{"compound": "a-Al0.9In0.1O1.5 deposited on GaN", "method": "dielectric-dependent PBE0", "remark": "a learned potential made the glass", "calculated insulator gap [eV]": 6.05}
{"compound": "a-InYO3 deposited on 4H-SiC", "method": "dielectric-dependent PBE0", "remark": "a learned potential made the glass", "calculated insulator gap [eV]": 4.01}
{"compound": "amorphous Ge2Nb2O9 on 4H-SiC", "method": "dielectric-dependent PBE0", "remark": "a learned potential made the glass", "calculated insulator gap [eV]": 6.23}
{"compound": "a-Mg0.7Al0.3O1.15 deposited on 4H-SiC", "method": "dielectric-dependent PBE0", "remark": "a learned potential made the glass", "calculated insulator gap [eV]": 6.15}
{"compound": "a-Hf0.8Ti0.2O2 deposited on 4H-SiC", "method": "dielectric-dependent PBE0", "remark": "a learned potential made the glass", "calculated insulator gap [eV]": 5.59}
{"compound": "a-Zr0.9Ba0.1O1.9 deposited on GaN", "method": "dielectric-dependent PBE0", "remark": "a learned potential made the glass", "calculated insulator gap [eV]": 5.57}
{"compound": "a-Ho0.7Si0.3O1.65 deposited on 4H-SiC", "method": "dielectric-dependent PBE0", "remark": "a learned potential made the glass; 4f levels left out", "calculated insulator gap [eV]": 6.37}
{"compound": "a-NbO1.52N0.65 deposited on 4H-SiC", "method": "dielectric-dependent PBE0", "remark": "a learned potential made the glass", "calculated insulator gap [eV]": 3.60}
{"compound": "a-Y0.6Ti0.4O1.7 deposited on 4H-SiC", "method": "dielectric-dependent PBE0", "remark": "a learned potential made the glass", "calculated insulator gap [eV]": 5.47}
{"compound": "a-Si0.7Tb0.3O1.13N0.48 deposited on GaN", "method": "dielectric-dependent PBE0", "remark": "a learned potential made the glass; 4f levels left out", "calculated insulator gap [eV]": 6.14}